Computed values

Task: estimate the DFT (r2SCAN) result for CaY2Pt9 (R-3m).
Answer: elastic constant C$_{11}$ 276 GPa, elastic constant C$_{12}$ 141 GPa, elastic constant C$_{13}$ 123 GPa, elastic constant C$_{33}$ 302 GPa, elastic constant C$_{44}$ 38.5 GPa and elastic constant C$_{14}$ 17.1 GPa

Q: What does DFT (r2SCAN) give for MnAu$_{6}$In (C2/m, no. 12)?
A: The elastic constant C$_{11}$ is 167 GPa, the elastic constant C$_{12}$ is 124 GPa, the elastic constant C$_{13}$ is 111 GPa, the elastic constant C$_{22}$ is 151 GPa, the elastic constant C$_{23}$ is 120 GPa and the elastic constant C$_{33}$ is 146 GPa.

Task: estimate the r²SCAN+rVV10 result for Ca$_{4}$Bi$_{2}$S (I4/mmm, no. 139).
Answer: elastic constant C$_{11}$ 101 GPa, elastic constant C$_{12}$ 5.0 GPa, elastic constant C$_{13}$ 16.1 GPa, elastic constant C$_{33}$ 96.1 GPa, elastic constant C$_{44}$ 19.6 GPa and elastic constant C$_{66}$ 17.1 GPa

Q: What does r²SCAN+U give for Ba$_{2}$MgFe$_{2}$B$_{2}$P$_{4}$O$_{18}$ (P1, no. 1)?
A: The elastic constant C$_{24}$ is -5.7 GPa, the elastic constant C$_{25}$ is -11.1 GPa, the elastic constant C$_{26}$ is 8.8 GPa, the elastic constant C$_{34}$ is 4.1 GPa, the elastic constant C$_{35}$ is -15.0 GPa and the elastic constant C$_{36}$ is -1.8 GPa.